Calculated properties

According to r²SCAN+rVV10, the reaction Nb-O + CH3OH → Nb-OCH3 + H-O of one molecule with one Nb-O bond in a-Nb2O5 (initial state with the molecule next to one representative site: d(Nb–O) = 2.05 Å, ∠Nb–O–Nb = 110°, attacked Nb neighbors 7 O, leaving O neighbors 2 Nb) (remark: a learned potential made the glass; other bonds change too) has a distance from the attacked Nb to the leaving O of 2.05 Å, a distance from the attacked Nb to the molecule's O of 4.86 Å, a distance from the molecule's O to the transferred H of 0.98 Å and a distance from the leaving O to the transferred H of 4.87 Å.